Calculated properties

Crystal, Space group, System, Functional, Result
boron nitride, "F-43m, cubic", "complex formed by C incorporated on the B sublattice and an interstitial H atom, charge -2, C1 but nearly Cs symmetry", HSE06 at r2SCAN's lattice, length of the defect's H-C bond 1.032 Å
3C-silicon carbide, "F-43m, cubic", "complex formed by a vacancy on the Si sublattice and an interstitial H atom, 3C polytype, charge -1, C3v symmetry", HSE06 at r2SCAN's lattice, length of the defect's H-C bond 1.097 Å
zinc-blende SiGe, "F-43m, cubic", "complex formed by C incorporated on the Si sublattice and an interstitial H atom, an ordered alloy, charge 0, C3v symmetry", HSE06 at r2SCAN's lattice, "d(H–C) at the defect (64-atom host supercell, 1 k-point) 1.105 Å"